Calculated properties

We ran r²SCAN on CoMnO3 (R-3) and found that its energy of formation is -1.7 eV per atom.
When HgAg<sub>2</sub>SiSe<sub>4</sub> (I-42m, No. 121) is calculated with HSE06, the Young's modulus is 44.6 GPa, the shear modulus is 16 GPa, the bulk modulus is 51 GPa and the universal index of elastic anisotropy is 0.60.
When Y7ScO12 (C2/c) is calculated with HSE06, the calculated least direct gap is 5.54 eV.
We ran a learned potential, quasi-harmonic to first order, on a structure that the potential relaxed and DFT didn't on calcite-type aluminum orthoborate and found that its thermal expansion along c at 300 K by a learned potential is 8.9 10⁻⁶/K.